formula & space group & functional & remark & result \\
\hline
Ag2CuIn & Imm2 & PET-OMat-S (machine-learned potential) & doubtful & shear modulus (Hill average) 12.88 GPa; Young's modulus (Hill average) 36.81 GPa; Poisson's ratio (Hill average) 0.429; longitudinal speed of sound in a polycrystal 3.321 km/s; transverse speed of sound in a polycrystal 1.171 km/s; elastic Debye temperature 152.9 K \\
In2GaAlAs4 & P-4m2 & r²SCAN & - & shear modulus (Hill average) 36.38 GPa; Young's modulus (Hill average) 92.19 GPa; elastic constant C11 122.0 GPa; elastic constant C12 26.35 GPa; elastic constant C13 49.62 GPa \\
Ir$_2$Ga$_3$ & P-3m1, No. 164 & PET-OMat-S (machine-learned potential) & - & shear modulus (Hill average) 48.93 GPa; Young's modulus (Hill average) 133.1 GPa; elastic constant C11 226.4 GPa; elastic constant C12 114.0 GPa; elastic constant C13 124.4 GPa; elastic constant C33 253.8 GPa \\
CsKAgSb & Ama2, No. 40 & PET-OMat-S+D3(BJ) (machine-learned potential) & - & shear modulus (Hill average) 8.67 GPa; Young's modulus (Hill average) 22.26 GPa; highest zone-centre vibration of the computed cell 189.0 cm⁻¹; energy of mixing from K2AgSb and Cs2AgSb in the Cmcm structure 21.07 meV/atom; Poisson's ratio (Hill average) 0.283; longitudinal speed of sound in a polycrystal 2.538 km/s \\